Ta2WN3 (space group P-62c) by PET-OMat-S (machine-learned potential) (remark: without LO-TO splitting) -> maximum zone-center phonon frequency (no LO-TO splitting) 679 1/cm
NaLaGeO4 (space group P4/nmm) by DFT-r2SCAN (remark: without LO-TO splitting) -> maximum zone-center phonon frequency (no LO-TO splitting) 855 1/cm
Mg2LiNi (space group P4/mmm) by PET-OMat-S (machine-learned potential) (remark: without LO-TO splitting) -> maximum zone-center phonon frequency (no LO-TO splitting) 411 1/cm
B5PAs2Sb2 (space group #44) by PET-OMat-S (machine-learned potential) (remark: without LO-TO splitting) -> maximum zone-center phonon frequency (no LO-TO splitting) 687 1/cm